{"compound": "cubic Bi1 Hf1 Pt1", "space_group": "F-43m, cubic", "method": "r2SCAN+rVV10", "bulk modulus B [GPa]": 126}
{"compound": "monoclinic Cu6 Mg1 Zn5", "space_group": "C2/m, monoclinic", "method": "r2SCAN", "bulk modulus B [GPa]": 121}